{"compound": "gaseous Sn(Me-amd)2", "system": "name: bis(N,N'-dimethylacetamidinato)tin", "method": "ωB97X-D3(BJ)", "Sn Hirshfeld charge [e]": 0.31, "Hirshfeld charge on each N,N'-dimethylacetamidinato ligand [e]": -0.16}
{"compound": "Ni(CH2CHCH2)2 adsorbed on Al/Ni-terminated NiAl(110) precovered with 10.7 H per nm²", "system": "0.94 nm² cell", "method": "RPBE//rev-vdW-DF2", "remark": "the same calculation in rev-vdW-DF2 missed its lab check on clean surfaces; the layer rearranges into a higher form than its reference, and a lower one may exist", "chemisorption or physisorption energy (negative if bound) [eV]": 0.79, "change in E_ads with respect to the pristine surface (positive = less strongly bound) [eV]": 0.23}
{"compound": "Al(CH3CH(CH2)CH3)3 adsorbed on Al-terminated RuAl(100) precovered with 1.2 chd per nm²", "system": "1.61 nm² cell, chd: 1,3-cyclohexadiene", "method": "rev-vdW-DF2", "net Bader charge of the adsorbate [e]": -0.14, "work-function difference between the surface with and without the adsorbate [eV]": -0.25, "highest adsorbate normal-mode frequency (harmonic approximation) [cm^-1]": 3000}
{"compound": "amorphous ternary oxide containing indium and gallium in a mole ratio of 2 to 1", "system": "O atom (bonded to 2 In and 1 Ga; 1.84 Å from the defect) at interstitial H (charge -1; as a hydroxyl; nearest metals In at 2.6 Å, In at 2.8 Å, In at 2.8 Å, In at 2.8 Å and Ga at 2.8 Å)", "method": "r2SCAN", "remark": "not checked against measurements; a learned potential made the glass; metals trap two of the electrons, and in HSE06 such forms are almost never as stable as charge +1; includes a lasting rearrangement of the glass; without the cell's charged background, about 0.2 eV higher per unit of positive charge; with the core hole its sign may differ", "O 1s binding energy shift without final-state effects, relative to the O average in the defect-free film [eV]": 0.30, "initial-state ΔBE(O 1s) vs. the same atom without the defect [eV]": 0.32}
{"compound": "gaseous VH(NHMe)3", "system": "name: hydridotris(methylamido)vanadium", "method": "ωB97M-V without VV10//ωB97X-D3(BJ)", "permanent dipole moment (PDM) [D]": 2.08}
{"compound": "HfZrO4", "space_group": "Pc", "system": "La on Zr's site next to Y on Zr's site, an ordered alloy, in its lowest form at each charge", "method": "r2SCAN", "remark": "not checked against measurements", "relaxation volume of the defect with charge 0 [Å3]": 19.5, "dE_f/dε for biaxial strain in the (001) plane, tension positive, q = 0 [meV/%]": -309, "strain derivative of the defect formation energy under uniaxial tension along [100], charge state 0 [meV/%]": -6}
{"compound": "amorphous ternary oxide containing indium and gallium in a mole ratio of 1 to 2", "system": "O atom (bonded to 1 In and 3 Ga; to 3 Ga without the defect; 2.43 Å from the defect) at interstitial H (charge -1; as H on metal; nearest metals Ga at 1.7 Å, In at 2.1 Å, Ga at 2.5 Å, Ga at 3.1 Å and Ga at 3.4 Å)", "method": "r2SCAN", "remark": "not checked against measurements; a learned potential made the glass; usually not the lowest form at this charge; without the cell's charged background, about 0.2 eV higher per unit of positive charge; with the core hole its sign may differ", "O 1s binding energy shift without final-state effects, relative to the O average in the defect-free film [eV]": 0.45, "initial-state ΔBE(O 1s) vs. the same atom without the defect [eV]": -0.31}
{"compound": "silanol-terminated alpha-quartz SiO2 (0001) surface, 9.7 OH nm⁻², all geminal", "system": "etch step (*O)2SiF2 + HF(g) + NH3(g) → (*O)SiF3 + *OH + NH3(g) (HF breaking the Si-O back bond, with NH3 as the proton's relay), surface area of 1.44 nm² per cell", "method": "rev-vdW-DF2//r²SCAN+rVV10", "remark": "not checked against measurements", "coadsorption energy of the two molecules before reaction (negative = bound) [eV]": -1.53, "ΔE (separated reactants → separated products) [eV]": 0.07, "ΔE_rxn (separated reactants → separated products, most favourable site found) [eV]": -0.29, "energy change from the separated reactants to the products as adsorbed, desorption not included [eV]": -0.49}
{"compound": "diamond cubic Si", "system": "complex of interstitial chlorine and antimony on a lattice site, ground-state configuration in each charge state", "method": "HSE06", "ΔEf (q = 0) at a hydrostatic volume change ΔV/V0 = -1.5% [meV]": 268, "ΔEf (q = 0) at a hydrostatic volume change ΔV/V0 = +1.5% [meV]": -264, "formation energy shift for q = 0 under -2% in-plane biaxial strain on (001), energetically preferred orientation [meV]": 389, "formation enthalpy change of the defect in charge state 0 with uniaxial loading along [110] to -1% strain, preferred orientation [meV]": 32}
{"compound": "AlN(10-10) with coadsorbed OH (one on each surface Al) and H (one on each surface N)", "system": "etch step *Al + *NH2 + HBr(g) → *Al-Br + NH3(g) (HBr turning NH2 into NH3; once the site has reacted with 1 HBr), simulation cell of 0.93 nm²", "method": "RPBE//r²SCAN+rVV10", "remark": "not checked against measurements; other bonds change too; the surface is metastable, as it has a lower form", "reaction energy ΔE at the most favourable site found (isolated reactants to isolated products) [eV]": 0.36}
{"compound": "antipolar orthorhombic (Pbca) HfO2 with Gd on 6.25% of the cation sites and compensating vacancies on 1.56% of the O sites", "system": "clamped to the polar phase's (001) plane at -2% biaxial strain, in its own lowest orientation, one quasi-random Hf30Gd2O63 cell", "method": "r²SCAN+rVV10", "crystal volume per cation-sublattice site [Å3]": 33.36, "mean in-plane stress (tensile positive) [GPa]": -0.4}
{"compound": "OH⁻-induced cleavage of the Si-C bond of SiF3-CH2Cl in water (cluster model of an as-deposited or plasma-treated low-k film)", "system": "3 additional explicit water molecules, 1 M etchant, associative mechanism", "method": "r²SCAN-D4/SMD//B3LYP-D4", "remark": "this method missed its lab check", "activation free energy at 25 °C (largest rise from the reactants or any earlier minimum) [kJ mol⁻¹]": 111.6, "log10 of the per-bond transition state theory rate in s⁻¹ at 25 °C in 1 M etchant": -6.8}